When the first transition state in the aqueous cleavage of the Si-O bond of SiF3-OSiH3 (a cluster model of SiO2) by H2F3⁻ (3 further explicit waters, etchant at 1 mol/L, associative path; at this point: Si-F forms) is calculated with B3LYP-D4/C-PCM, the Si–O_LG distance (LG: leaving group) is 1.593 Å, the modulus of the imaginary frequency ω$_i$ is 47 cm⁻¹, the length of the forming Si–F bond is 2.355 Å and the angle of the bond being formed to the leaving-group bond is 82 deg.